| Compound | System | Functional | Remark | Result |
|---|---|---|---|---|
| amorphous Ga-Zn-O with Ga:Zn = 5:1 | O atom (bonded to 2 Ga and 1 Zn; to 3 Ga and 1 Zn without the defect; 2.91 Å from the defect) at an O vacancy (charge 0; the missing O was bonded to 2 Ga and 1 Zn; nearest metals Zn at 1.6 Å, Ga at 1.7 Å, Ga at 1.7 Å, Ga at 3.2 Å and Ga at 3.7 Å) | r2SCAN | not checked against measurements; a learned potential made the glass; with the core hole its sign may differ | initial-state ΔBE(O 1s) vs. the O mean in the defect-free film -0.29 eV; initial-state O 1s core-level binding energy shift relative to the same atom in the defect-free structure -0.24 eV |
| amorphous In-Ga-Zn oxide (In:Ga:Zn = 10:1:1) | O atom (neighbours Zn at 1.88 Å (which has 3 O), In at 2.18 Å (5 O), In at 2.29 Å (6 O), In at 2.36 Å (6 O); 2.85 Å from the defect) at an O vacancy (charge +2; the missing O was bonded to 2 In and 1 Zn; nearest metals In at 2.4 Å, Zn at 2.5 Å, In at 2.6 Å, In at 3.3 Å and In at 3.6 Å) | r2SCAN | not checked against measurements; a learned potential made the glass; the structure isn't a minimum in HSE06; includes a lasting rearrangement of the glass; without the cell's charged background, about 0.2 eV higher per unit of positive charge; with the core hole its sign may differ | initial-state ΔBE(O 1s) vs. the O mean in the defect-free film 0.41 eV; initial-state O 1s core-level binding energy shift relative to the same atom in the defect-free structure 0.66 eV |
| orthorhombic-phase Hf0.5Zr0.5O2 with TiN(111) top and bottom electrodes and 5.6 O atoms added per nm² | O atom (bonded to 3 Ti at 1.99 to 2.36 Å and 1 Hf at 2.10 Å; 2.2 Å from the defect's centre; 1.2 Å outside the electrode's outer plane that the polarization points towards) at interstitial F (2.4 Å into the orthorhombic Hf0.5Zr0.5O2 from the electrode's outer plane that the polarization points towards) in a stack | PBEsol ΔSCF on r²SCAN geometries | atoms' shifts narrowly missed their lab check; one small model of the interface; the oxide has a head-to-head domain wall; the oxide's binding energies are probably too high | O 1s CEBE (zero at EF, scale calibrated to one measured line) 531.26 eV |
| diamond-cubic germanium | substitutional nickel impurity (NiGe), charge-state-specific ground-state geometry | DD-r²SCAN | - | lowest eigenvalue of the elastic dipole tensor in charge state -2, with the Fermi level at the VBM (positive for lattice expansion) -4.6 eV; second-largest principal value of the elastic dipole tensor Pij at q = -2 with the Fermi level at the valence band edge (positive sign for expansion) -3.8 eV; most positive principal value of the elastic dipole tensor for charge state -2, Fermi level pinned at the VBM (positive for an expansive defect) 2.8 eV |